| formula | symmetry | system | method | remark | strain energy E_s [meV per atom] | direction-averaged in-plane stress σ_ip (positive for tension) [GPa] |
|---|---|---|---|---|---|---|
| Mn4N | #221 | biaxially strained by +3% in the (110) plane | PBEsol | doubtful: the run may have ended in a false, metastable or unconverged electronic or spin state | 27.02 | 13.42 |
| Sc2SbSe | #166 | biaxially strained by -3.6% in the (11-20) plane | MACE-MPA-0 (machine-learned potential) | - | 25.73 | -5.300 |